First-principles data

At the WC level, a neutral O vacancy (site 2 of 3) in Hf3TiO8 (C222) (36-atom cell, from the pure elements) (remark: doubtful: it includes the strain energy of another functional's geometry) shows an energy of formation of 7.04 eV.

According to DFT (PBE), a neutral S vacancy defect (Vac_S) (site 1 of 5) in ordered Cd₀.₄Zn₀.₆S (No. 8) (30-atom cell, from the pure elements) (remark: doubtful: it includes the strain energy of another functional's geometry) has an energy of formation of 1.45 eV.

According to DFT (PBE), neutral Zn on the Cd site (Zn_Cd) in Zn₃CdMg₂O₆ (No. 156) (48-atom cell, from the pure elements) (remark: doubtful: it includes the strain energy of another functional's geometry) has an energy of formation of -0.80 eV.

At the vdW-DF level, a neutral N vacancy defect (Vac_N) in aluminum nitride (AlN) (No. 166) (under +0.8% of biaxial strain in the (111) plane, 32-atom cell, N-rich) (remark: doubtful: the cell isn't fully relaxed) shows an energy of formation of 6.85 eV.

At the PET-OMat-S (machine-learned potential) level, a neutral Ge-on-Si antisite (site 2 of 2) in GeSi3O8 (C2) (24-atom cell, from the pure elements) shows an energy of formation of 3.60 eV.

At the DFT-LDA level, a neutral Zn vacancy defect (Vac_Zn) in ordered Cd₀.₅Zn₀.₅Te (No. 115) (32-atom cell, from the pure elements) (remark: doubtful: it includes the strain energy of another functional's geometry) shows an energy of formation of 2.11 eV.

According to SevenNet-0 (machine-learned potential), a neutral W vacancy defect (Vac_W) in ordered W₀.₂₅Mo₀.₇₅N (No. 164) (32-atom cell, from the pure elements) has an energy of formation of 0.57 eV.

At the DFT (PBEsol) level, neutral Zn on the Cd site (Zn_Cd) (site 2 of 2) in ordered Mg₀.₂Cd₀.₄Zn₀.₄S (No. 8) (30-atom cell, from the pure elements) shows an energy of formation of -0.45 eV.

At the PET-OMat-S (machine-learned potential) level, a neutral Rb vacancy defect (Vac_Rb) in NaCl-type rubidium bromide (32-atom cell, Br-rich) shows an energy of formation of -0.81 eV.

At the optB88-vdW level, a neutral Li interstitial in WSe2 (P63/mmc) (under -4.5% of biaxial strain in the (0001) plane, 24-atom cell, Se-rich) (remark: doubtful: it includes the strain energy of another functional's geometry) shows an energy of formation of 0.48 eV.

At the r2SCAN meta-GGA level, neutral Nb on the Mo site (Nb_Mo) in MoNbC₂ (No. 164) (36-atom cell, from the pure elements) shows an energy of formation of -0.76 eV.

According to PBE+D3(BJ), neutral W on the Mo site (W_Mo) (next to 3 Se and 3 Te) in ordered W₀.₅Mo₀.₅Se₁.₇₅Te₀.₂₅ (No. 156) (36-atom cell, from the pure elements) has an energy of formation of 0.49 eV.

According to AM05, a neutral Ga vacancy defect (Vac_Ga) in cadmium gallate spinel (28-atom cell, from the pure elements) (remark: doubtful: it includes the strain energy of another functional's geometry) has an energy of formation of 9.21 eV.

At the DFT (PBEsol) level, the neutral O interstitial (Oᵢ) in FeB-type hafnium monosilicide (32-atom cell, Si-rich) shows an energy of formation of -1.82 eV.

According to SevenNet-0 (machine-learned potential), the neutral O interstitial (Oᵢ) in PdPtSi (No. 119) (under +3% of biaxial strain in the (001) plane, 24-atom cell, from the pure elements) has an energy of formation of 0.43 eV.

According to DFT (PBEsol), a neutral Si interstitial in Li2Si2O5 (Ccc2) (36-atom cell, from the pure elements) has an energy of formation of 4.70 eV.

At the DFT (PBEsol) level, a neutral N vacancy defect (Vac_N) (next to 2 In and 4 Y) in InYN₂ (No. 123) (32-atom cell, from the pure elements) shows an energy of formation of 2.12 eV.

According to SevenNet-l3i5 (machine-learned potential), a neutral Au vacancy defect (Vac_Au) (next to 3 Ag, 6 Au and 2 In) in InAgAu₃ (No. 156) (30-atom cell, from the pure elements) has an energy of formation of 0.39 eV.

According to DFT (PBE), neutral As on the In site (As_In) (next to 3 As and 1 Sb) in ordered In₀.₇₅Ga₀.₂₅As₀.₅Sb₀.₅ (No. 160) (32-atom cell, from the pure elements) has an energy of formation of 1.41 eV.

At the DFT (PBE) level, the neutral O interstitial (Oᵢ) in cubic Laves phase Pt₂Na (24-atom cell, Pt-rich) shows an energy of formation of 0.56 eV.

According to PBE+D3(BJ), a neutral In vacancy defect (Vac_In) (site 1 of 6) in ordered InSe₀.₅S₀.₅ (No. 8) (36-atom cell, from the pure elements) has an energy of formation of 2.50 eV.

According to DFT (PBE), a neutral As vacancy (next to 2 Al and 2 Ga) in Ga2AlAs2Sb (Imm2) (30-atom cell, from the pure elements) (remark: doubtful: it includes the strain energy of another functional's geometry) has an energy of formation of 3.06 eV.

At the DFT-LDA level, the neutral C interstitial (Cᵢ) in hcp yttrium (No. 194) (36-atom cell, from the pure elements) (remark: doubtful: it includes the strain energy of another functional's geometry) shows an energy of formation of -0.46 eV.

According to DFT (PBE), neutral Cu on the Ta site (Cu_Ta) in sulvanite-type copper tantalum selenide (32-atom cell, from the pure elements) has an energy of formation of 4.06 eV.

At the PBE+D3(BJ) level, a neutral O interstitial in Sb2TeSe (P3m1) (36-atom cell, from the pure elements) (remark: doubtful) shows an energy of formation of -0.54 eV.

At the PBE+D3(BJ) level, a neutral Ga vacancy defect (Vac_Ga) (site 1 of 2) in ordered In₀.₅Ga₁.₅NAs (No. 38) (32-atom cell, from the pure elements) (remark: doubtful: it includes the strain energy of another functional's geometry) shows an energy of formation of 0.51 eV.

At the DFT-LDA level, a neutral Pd vacancy (site 2 of 2) in PdNiGe (Pmn21) (24-atom cell, from the pure elements) (remark: doubtful: it includes the strain energy of another functional's geometry) shows an energy of formation of 1.08 eV.

According to rSCAN, neutral Li on the Ti site (Li_Ti) in natisite-type lithium titanium silicate (36-atom cell, from the pure elements) (remark: doubtful: it includes the strain energy of another functional's geometry) has an energy of formation of 11.09 eV.

At the DFT (PBEsol) level, a neutral Sb vacancy in Ni2AsSb (P-6m2) (32-atom cell, from the pure elements) shows an energy of formation of 2.13 eV.

At the SevenNet-0 (machine-learned potential) level, neutral P on the As site (P_As) (site 4 of 5) in Al₅Ga₂P₂As₅ (No. 8) (42-atom cell, from the pure elements) shows an energy of formation of -0.28 eV.

According to DFT (PBEsol), a neutral Al vacancy (site 5 of 5) in WMoAl10 (P312) (36-atom cell, from the pure elements) has an energy of formation of 1.89 eV.

According to PBE+D3(BJ), a neutral S vacancy (site 2 of 3) in Nb2S3Se (P-6m2) (36-atom cell, from the pure elements) has an energy of formation of 2.66 eV.